We ran EAM (force field) on PtCu3 (I4/mmm) and found that its volume per atom is 12 Å³/atom.

When Sc2PO (R-3m) is calculated with MACE-MPA-0 (machine-learned potential), the G_VRH is 45.37 GPa, the VRH Young's modulus is 118.3 GPa, the stiffness matrix element C11 is 142.0 GPa, the stiffness matrix element C12 is 79.58 GPa, the stiffness matrix element C13 is 73.80 GPa and the stiffness matrix element C33 is 164.2 GPa.

When Cu2SnSTe2 (Cmc2_1) is calculated with DFT-r2SCAN (remark: doubtful: the gap is so narrow that the bands may be crossed or inverted), the calculated band gap E_g is 0.0 eV.

When Sc3O (P63/mcm) is calculated with DFT-HSE06, the calculated band gap E_g is 0.0 eV.

We ran DFT-HSE06 on Nb2CrMn (Fm-3m) (-1% uniaxial strain along [001]) and found that its calculated band gap E_g is 0.0 eV.

When Cs2KCl3 (P-3m1) is calculated with DFT (LDA), the volume per atom is 35 Å³/atom.

When CaZnC2N4 (R-3m) (1 + 1 superlattice) is calculated with DFT-PBEsol, the static ε_r is 16.

We ran DFT-PBEsol on Ti2Se (P6_3/mmc) (on the lattice of Hf2Se) (remark: doubtful) and found that its phonon-limited in-plane resistivity ρ_ab at 300 K is 89.36 μΩ-cm, its phonon contribution to the c-axis resistivity at 300 K is 409.2 μΩ-cm, its electron-phonon coupling constant λ is 0.239 and its electron mean free path (EMFP) at 300 K is 2.677 nm.

We ran PET-OMAD-S (machine-learned potential) on calcite-type gallium borate and found that its G_VRH is 104.5 GPa, its VRH Young's modulus is 266.6 GPa, its stiffness matrix element C11 is 429.6 GPa, its stiffness matrix element C12 is 156.3 GPa, its stiffness matrix element C13 is 95.40 GPa and its stiffness matrix element C33 is 280.1 GPa.

We ran DFT-r2SCAN on K2TaSCl5 (I4mm) (remark: doubtful) and found that its hole conductivity effective mass (directional harmonic mean) is 1.556 m_0.

When Co4NiAu (P4/mmm) is calculated with DFT-HSE06, the mean density of states in a window of roughly ±0.2 eV centred on E_F is 0.352 states/eV per atom, the near-E_F spin polarization is -41.66 % and the largest single-site spin moment (m_max) is 2.086 μ_B.

When Pt10SiGe (P-1) is calculated with r²SCAN+rVV10, the mean density of states in a window of roughly ±0.4 eV centred on E_F is 0.760 states/eV per atom.